First-principles data

Within detailed balance with unit sticking on rev-vdW-DF2, CH3NHCH2CH2N(CH3)CH3* on Al-terminated Ni2Al3(10-11) (remark: this method missed its lab check on binding energies) is found to have a log10 k_des(200 °C) in s⁻¹ of 0.6, a log10 k_des(300 °C) in s⁻¹ of 3.9 and a log10 k_des(400 °C) in s⁻¹ of 6.2. Within detailed balance with unit sticking on r²SCAN+rVV10//rev-vdW-DF2, Al(N(CH3)2)2(CH3O) adsorbed on Al-terminated D023-ZrAl3(110) (remark: the same calculation in rev-vdW-DF2 missed its lab check on binding energies) is found to have a log10 k_des(200 °C) in s⁻¹ of -16.7, a log10 k_des(300 °C) in s⁻¹ of -10.1 and a log10 k_des(400 °C) in s⁻¹ of -5.5. CH3C(CH2)OH adsorbed on the Al/Cu-terminated (001) surface of η2-CuAl, indexed with b < c < a was studied in detailed balance with unit sticking on RPBE//rev-vdW-DF2 (remark: the same calculation in rev-vdW-DF2 missed its lab check on binding energies), where its log10 k_des(200 °C) in s⁻¹ equals 10.4, its log10 k_des(300 °C) in s⁻¹ equals 11.7 and its log10 k_des(400 °C) in s⁻¹ equals 12.7. Within detailed balance with unit sticking on RPBE//rev-vdW-DF2, HF on the (101) face of Al/Cu-terminated θ-CuAl2 (remark: the same calculation in rev-vdW-DF2 missed its lab check on binding energies) is found to have a log10 k_des(200 °C) in s⁻¹ of 13.7, a log10 k_des(300 °C) in s⁻¹ of 13.7 and a log10 k_des(400 °C) in s⁻¹ of 13.7.